DFT results

We ran r²SCAN+rVV10 with HSE06 band edges on C2/m Al2O3(100) on Amm2 KNbO3(100) and found that its valence band offset ΔEv (positive if lower in the substrate) is 0.22 eV and its conduction band offset ΔEc (positive if lower in the substrate) is 3.56 eV. We ran a dielectric-dependent hybrid+SOC on the CaZrO3/SrZrO3 heterojunction, pseudomorphic on SrZrO3(001) and found that its valence band offset ΔEv (positive if lower in the second layer) is 0.097 eV, its theoretical energy gap of the first layer is 5.981 eV and its theoretical energy gap of the second layer is 5.925 eV. We ran r²SCAN+rVV10 on Pd2B(101) [Pnnm]/ZnO(11-20) [P6_3mc] and found that its d_min (film–substrate) is 2.20 Å and its dipole-induced potential shift at the interface is -0.01 eV. We ran r²SCAN+rVV10 on W(110) on Ti2N(110) (anti-rutile structure) and found that its interfacial cleavage energy is 3.69 J m⁻², its adhesion work (no more than twice the surface energy of the metal) is 3.69 J m⁻², its contact angle θ is 93 ° and its separation between the metal and substrate slabs is 2.00 Å. We ran DFT-r2SCAN on a film of VPd3 on InAs(110) and found that its energy per unit interface area is 0.10 J m⁻². When the Ge/Cd0.25Mg0.75S heterojunction, pseudomorphic on Ge(110) is calculated with HSE06+SOC, the valence band offset ΔEv (positive if lower in the second layer) is 2.880 eV, the theoretical energy gap of the first layer is 0.716 eV and the theoretical energy gap of the second layer is 3.708 eV. We ran r²SCAN+rVV10 on the Zn(0001)/rhombohedral trifluoride-type AlF3(11−20) interface and found that its separation between the metal and substrate slabs is 2.87 Å. When Cu(111) on Bi2O3(010) (bismite structure) is calculated with r²SCAN+rVV10 with HSE06 band edges, the n-type barrier height is 1.28 eV. When an amorphous GaScO3/GaN stack is calculated with r²SCAN with hybrid band edges (remark: a learned potential made the glass; this method failed a lab check: barrier for electrons), the conduction band offset (insulator relative to the semiconductor) is 1.235 eV. When Sb3Be/amorphous ZrO2 is calculated with DFT-r2SCAN (remark: a learned potential made the glass), the vacuum work function of the electrode cleaved from the insulator is 4.175 eV and the work per unit area to separate the interface without relaxation is 1.537 J m⁻². We ran r²SCAN+rVV10 on V3Sb(100) [Pm-3n]/MgO(100) [Fm-3m] (remark: this method failed a lab check: work of separation) and found that its work of separation (WoS) is 1.28 J m⁻². When Cu6Sn5(001) [C2/c]/YRh2(110) [Fd-3m] is calculated with r²SCAN+rVV10, the work of separation (WoS) is 3.08 J m⁻², the d_min (film–substrate) is 2.47 Å and the ΔΦ (film relative to the substrate) is 0.30 eV. We ran r²SCAN+rVV10 on Fm-3m PbSe(111) on C2/c SrGeO3(10-1) and found that its work of separation (WoS) is 0.42 J m⁻², its d_min (film–substrate) is 2.42 Å and its dipole-induced potential shift at the interface is -0.27 eV. We ran r²SCAN+rVV10 on Zn(0001) [P6_3/mmc]/InSbS3(001) [Pnma] and found that its d_min (film–substrate) is 2.56 Å and its dipole-induced potential shift at the interface is -0.17 eV. When the CuPd(110)/rhombohedral perovskite-type LaAlO3(11−20) interface is calculated with r²SCAN+rVV10, the separation between the metal and substrate slabs is 1.81 Å. When Ag2F(10-10) [P-3m1]/NdN(100) [Fm-3m] is calculated with r²SCAN+rVV10, the d_min (film–substrate) is 2.15 Å and the dipole-induced potential shift at the interface is 1.65 eV. When monolayer HfS2 on a Mo(100) electrode is calculated with r²SCAN+rVV10 (remark: the sheet didn't stay whole), the energy per unit area to separate the interface into unrelaxed slabs is 2.725 J m⁻², the sheet-to-surface distance is 1.596 Å, the contact work function is 3.889 eV and the E_vac(with sheet) − E_vac(without sheet) is 1.197 eV. We ran r²SCAN+rVV10 with HSE06 band edges on Pm-3m Sr3BiN(110) on Ia-3 Lu2O3(110) and found that its valence band offset ΔEv (positive if lower in the substrate) is 4.27 eV and its conduction band offset ΔEc (positive if lower in the substrate) is -0.72 eV. When Ta3Co/amorphous SiO2 is calculated with DFT-r2SCAN (remark: a learned potential made the glass), the effective work function of the metal on the dielectric is 3.905 eV and the vacuum work function of the electrode cleaved from the insulator is 4.032 eV. We ran r²SCAN with hybrid band edges on an amorphous HfO1.71N0.19/GaN stack (remark: a learned potential made the glass; this method failed a lab check: barrier for electrons) and found that its conduction band offset (insulator relative to the semiconductor) is 1.684 eV. We ran r²SCAN+rVV10 on the K(110)/B-terminated aluminium diboride-type HfB2(0001) interface and found that its interfacial cleavage energy is 1.95 J m⁻², its adhesion work (no more than twice the surface energy of the metal) is 0.26 J m⁻², its contact angle θ is 0 ° and its separation between the metal and substrate slabs is 2.41 Å. We ran r²SCAN+rVV10 on Pmc21 ScAlN2(110) on Fm-3m Cu(110) (remark: this method missed its lab check) and found that its film-normal component of the film material's bulk static dielectric tensor is 10.3 and its bulk ε∞,zz of the film material (z along the film normal) is 5.37. When Ti2Pd3 on 4H-SiC(0001) is calculated with r²SCAN with HSE06 band edges (remark: this method failed its lab check), the n-type barrier height is 1.51 eV and the p-type barrier height is 1.63 eV. When crystalline ScVN2/amorphous Al2O3, interfacial oxygen 7 nm⁻² is calculated with DFT-r2SCAN (remark: a learned potential made the glass), the vacuum work function of the electrode cleaved from the insulator is 4.731 eV. When TaZr/amorphous HfO2 is calculated with DFT-r2SCAN (remark: a learned potential made the glass), the vacuum work function of the electrode cleaved from the insulator is 3.524 eV and the work per unit area to separate the interface without relaxation is 3.414 J m⁻². When the In0.75Ga0.25As/AlAs0.625Sb0.375 heterojunction, pseudomorphic on InP(001) is calculated with HSE06+SOC, the conduction band offset ΔEc (positive if lower in the first layer) is 0.937 eV, the valence band offset ΔEv (positive if lower in the second layer) is 0.137 eV, the theoretical energy gap of the first layer is 0.448 eV and the theoretical energy gap of the second layer is 1.523 eV. When AgGaSe2(101) [I-42d]/ZnSnAs2(101) [I-42d] is calculated with DFT-HSE06 (remark: this method missed its lab check), the valence band offset ΔEv (positive if lower in the substrate) is -1.13 eV and the conduction band offset ΔEc (positive if lower in the substrate) is -0.40 eV. We ran DFT-r2SCAN on a film of Pd3Sn on ZnO(000-1) and found that its energy per unit interface area is 1.24 J m⁻². We ran r²SCAN+rVV10 with HSE06 band edges on Sb2Se3(100) [Pnma]/Li3NbO4(110) [I-43m] and found that its valence band offset ΔEv (positive if lower in the substrate) is 2.31 eV and its conduction band offset ΔEc (positive if lower in the substrate) is -1.83 eV. We ran r²SCAN+rVV10 on NiAl(110) [Pm-3m]/Ta2Ni(101) [I4/mcm] and found that its work of separation (WoS) is 4.09 J m⁻², its d_min (film–substrate) is 2.42 Å and its ΔΦ (film relative to the substrate) is 0.49 eV. We ran DFT-r2SCAN on a film of ZrSi2 on AlGaN2(0001) and found that its energy per unit interface area is 0.95 J m⁻². We ran r²SCAN+rVV10 on PbTiO3(100) [Pm-3m]/AlSb(100) [F-43m] and found that its d_min (film–substrate) is 1.83 Å.